As measured, bulk Sb2S3 (Pnma) has a smallest direct gap of 1.72 eV (single crystal, optical absorption). According to HSE06, a free-standing 2D crystal of Sb<sub>2</sub>S<sub>3</sub> (antimony trisulfide) (space group Pnma) (number of layers: 1) has a theoretical direct gap E<sub>g</sub>,dir of 1.896 eV.

According to PBE, GaScAl2B2N6 (space group Cm) has a volume per atom of 10.5 Å³/atom.

According to GFN1-xTB (tight binding), As<sub>Ge</sub> (site 2 of 4) in Si<sub>8</sub>CGe<sub>7</sub> (space group Amm2) (with 7.14% arsenic) has a D(E) averaged from about 0.4 eV below to about 0.4 eV above E<sub>F</sub> of 0.098 states/eV per atom.

According to PBEsol, F<sub>i</sub><sup>0</sup> in In<sub>3</sub>GaAl<sub>2</sub>N<sub>6</sub> (space group P3m1) (36-atom supercell) has a maximum host-atom displacement of 1.104 Å.

At the PET-OMAD-S (machine-learned potential) level, C54 titanium disilicide(010) (space group Fddd) (8.1 Å thick) shows a specific surface energy of 2.20 J m-2.

According to PBE, the (11-20) surface of CaCd2As2 (space group P-3m1) (8.9 Å film) has a conduction band minimum below the vacuum level of 3.87 eV.

According to PBE, Sc substituting for Hf in monoclinic HfO2 (space group P21/c) (1 in 8) (remark: doubtful) has a total magnetization of the cell of 0.186 μ_B and a largest atomic spin magnetic moment of 0.037 μ_B.

At the r2SCAN+D3(BJ) level, the (0001) surface of alpha-quartz GeO2 (space group P3221) (5.7 Å film) shows a conduction band minimum below the vacuum level of 6.11 eV.

According to PBEsol, WC-type tungsten mononitride(11-20) (7.1 Å thick) has a D(E) averaged from about 0.2 eV below to about 0.2 eV above E<sub>F</sub> of 0.604 states/eV per atom.

According to PET-OMat-S (machine-learned potential), NbMn (space group R-3m) has a min. optical phonon freq. at Γ (imag. as negative) of 149.1 1/cm.

At the HSE06@PBE level, a free-standing 2D crystal of ordered In<sub>0.5</sub>Ga<sub>0.5</sub>S (space group P6<sub>3</sub>mc) (number of layers: 1) shows a theoretical direct gap E<sub>g</sub>,dir of 2.947 eV.

At the PET-OMat-S (machine-learned potential) level, Ge<sub>9</sub>SnSi<sub>2</sub> (space group Cm) shows a volume per atom of 24.1 Å³/atom.

According to PBE0, Al<sub>Si</sub> in willemite-II silicon nitride (with 8.33% aluminum) has a theoretical electronic gap between occupied and empty levels of 0.000 eV, a total magnetization of the cell of 1 μ_B and a largest atomic spin magnetic moment of 0.073 μ_B.

According to PBEsol, LiCuIn<sub>2</sub>F<sub>8</sub> (space group C2/m) has a formation enthalpy of -2.28 eV per atom.

At the r²SCAN level, As<sub>S</sub> in ordered ZnSe<sub>0.5</sub>S<sub>0.5</sub> (space group P-4m2) (substitution level 1/8) (remark: doubtful) shows an energy of substitution of 2.52 eV.

At the r²SCAN level, N<sub>C</sub><sup>0</sup> in Hf<sub>4</sub>CN<sub>3</sub> (space group Pm-3m) (32-atom supercell) shows a D(E) averaged from about 0.4 eV below to about 0.4 eV above E<sub>F</sub> of 0.273 states/eV per atom.